First-principles data

Crystal, Space group, Functional, Remark, Enthalpy of mixing ΔH_mix from the R-3m end members MgZr3Ru4 and MgZr3Co4 [meV per atom]
Mg2Zr6Co3Ru5, No. 6, SOGGA, doubtful: it includes the strain energy of another functional's geometry, -17.21